DFT results

Calculations on PtPd3Ge2Si2 (space group Pm, #6) (under +3.38% shear between [100] and [010]) with PET-MAD-S 1.6 (machine-learned potential) yield a strain-induced change in total energy of 3.922 meV atom⁻¹ and a shear stress τ of 2.386 GPa.

With PBE+D3, we obtain for ordered In0.5Ga0.5As0.5Sb0.5 (space group Pmm2, #25) (+2.4% biaxial strain parallel to (100)) a strain-induced change in total energy of 10.78 meV atom⁻¹ and a ⟨σ_∥⟩ (tension positive) of 2.430 GPa.

Calculations on ordered In0.5Ga0.5P0.5As0.5 (space group I2_12_12_1, #24) (uniaxially strained by -0.5% along [010]) with SevenNet-0 (machine-learned potential) yield a strain-induced change in total energy of 0.108 meV atom⁻¹ and a uniaxial stress (tension positive) of -0.278 GPa.

Calculations on a sheet of GeAsSe (+3% biaxial strain in its plane) with PET-MAD-S 1.6+D3(BJ) (machine-learned potential) yield a strain-induced change in total energy of 12.55 meV atom⁻¹ and an average in-plane stress (tensile positive) of 1.480 N/m.

With GGA-PBEsol, we obtain for In2GaAlN4 (space group Pc) (-1.6% biaxial strain in the (001) plane) a strain-induced change in total energy of 8.094 meV atom⁻¹ and a ⟨σ_∥⟩ (tension positive) of -5.989 GPa.

With PET-MAD-S 1.6 (machine-learned potential), we obtain for NiWNb2Mo4 (space group P4/mmm, #123) (+1% biaxial strain parallel to (001)) a strain-induced change in total energy of 2.825 meV atom⁻¹ and a ⟨σ_∥⟩ (tension positive) of 2.844 GPa.

With PET-OMAD-S (machine-learned potential), we obtain for SiO2 (space group P6_222, #180) (+2% biaxial strain parallel to (0001), zero out-of-plane strain) a strain-induced change in total energy of 9.268 meV atom⁻¹ and a ⟨σ_∥⟩ (tension positive) of 5.237 GPa.

Calculations on ordered GeS0.25Se0.75 (space group Pm, #6) (uniaxially strained by +2.4% along [100]) with rVV10 yield a strain-induced change in total energy of 0.788 meV atom⁻¹ and a uniaxial stress (tension positive) of 0.416 GPa.